First-principles data

DFT (PBEsol) run on hexagonal RuCu (space group #187) finished: volume = 13 Å³ per atom
r²SCAN+rVV10 run on Na4RuPtSb4 (space group C2/m), +2.25% uniaxial strain along [010] finished: volume = 25 Å³ per atom